First-principles data

AlCuGaLiS4 (space group I-4) | r2SCAN+rVV10 | incompressibility: 69 GPa